Calculated properties

Sr2ErMoO6 [P21/c]; r2SCAN+U; magnitude of e²qQ/h at the Mo site 5.13 MHz; highest Mo NQR frequency 1.52 MHz
Zr₄CoAg [P4/mcc]; DFT (r2SCAN); magnitude of e²qQ/h at the Co site 4.19 MHz; highest Co NQR frequency 0.899 MHz; electric field gradient Vzz at Ag -2.99 ×10²¹ V/m²; electric field gradient asymmetry η at the silver nucleus 0.00
Nb₂SbO₆ [C2/c]; DFT (r2SCAN); magnitude of e²qQ/h at the Sb site 464 MHz; highest Sb NQR frequency 135 MHz
MnTi₃S₈ [R-3m]; r2SCAN+rVV10; magnitude of e²qQ/h at the Ti site 10.4 MHz; highest Ti NQR frequency 2.21 MHz
LaCuGa₂Al [I-4m2]; DFT (r2SCAN); magnitude of e²qQ/h at the Cu site 12.0 MHz; highest Cu NQR frequency 6.00 MHz; electric field gradient Vzz at Ga 2.00 ×10²¹ V/m²; electric field gradient asymmetry η at the gallium nucleus 0.25; magnitude of e²qQ/h at the Ga site 8.28 MHz; highest Ga NQR frequency 4.18 MHz
EuPdSi [P213]; DFT (r2SCAN); magnitude of e²qQ/h at the Pd site 152 MHz; highest Pd NQR frequency 45.7 MHz; electric field gradient Vzz at Si 2.67 ×10²¹ V/m²; electric field gradient asymmetry η at the silicon nucleus 0.00
CsScGeS₄ [P2₁/m]; r2SCAN+rVV10; magnitude of e²qQ/h at the Sc site 18.4 MHz; highest Sc NQR frequency 3.80 MHz; electric field gradient Vzz at Ge 3.56 ×10²¹ V/m²; electric field gradient asymmetry η at the germanium nucleus 0.51; magnitude of e²qQ/h at the Ge site 16.9 MHz; highest Ge NQR frequency 2.75 MHz
ZrMo₂Fe₉ [R-3m]; DFT (r2SCAN); magnitude of e²qQ/h at the Mo site 1.78 MHz; highest Mo NQR frequency 0.535 MHz